Computed values

r2SCAN+rVV10 shifted to the HSE06 gap run on chalcopyrite AgAlTe2 finished: n(E ⊥ c) at 589 nm = 3.06, refractive index for 589 nm light polarised parallel to the c-axis = 3.08
r2SCAN shifted to the HSE06 gap run on LiY2AgS4 [P2/m] finished: refractive index at 589 nm normal to the bc plane = 2.47, refractive index n along [010] at λ = 589 nm = 2.58, refractive index for 589 nm light polarised parallel to the c-axis = 2.58
r2SCAN+rVV10 shifted to the HSE06 gap run on triclinic PdSe4S2Br2 [P-1] finished: refractive index for 589 nm light polarised at an angle of 16° to the a-axis = 2.50, principal refractive index at 589 nm (axis inclined 37° to c) = 3.14, principal refractive index at 589 nm (axis inclined 57° to c) = 3.51
r2SCAN+rVV10 shifted to the HSE06 gap run on rhombohedral RbBe2PuCl8 [R-3] finished: n(E ⊥ c) at 589 nm = 1.70, refractive index for 589 nm light polarised parallel to the c-axis = 1.71